Task: estimate the r²SCANh result for RbKPdBr4 in Pmmm, #47 (strained +3.38% in shear between [001] and [100]).
Answer: computed band-gap energy 2.32 eV

Task: estimate the HSE06@PBE result for rocksalt caesium fluoride in Fm-3m, #225 (biaxially strained by +0.75% in the (001) plane).
Answer: computed band-gap energy 7.33 eV
Experiment gives unstrained CsF (rock salt, Fm-3m) a band gap of 9.8 eV (mostly low-temperature values).

Task: estimate the HSE06 result for ZrAl2Si in I4/mmm, #139.
Answer: computed band-gap energy 0.00 eV

Q: What does HSE06 give for TaPtGa in F-43m?
A: The computed band-gap energy is 1.64 eV.

Q: What does HSE06 give for calcium pernitride in I4/mmm, #139 (cell parameters taken from SrN2)?
A: The computed band-gap energy is 0.00 eV.

Q: What does HSE06 give for RbNa2TaSe4 in I-42m (at 8 GPa)?
A: The computed band-gap energy is 2.68 eV.

Q: What does HSE06 give for TiIrCu in Cmcm (on the lattice of ZrIrCu)?
A: The computed band-gap energy is 0.00 eV.

Task: estimate the HISS result for HfSn2 in Cmcm.
Answer: computed band-gap energy 0.00 eV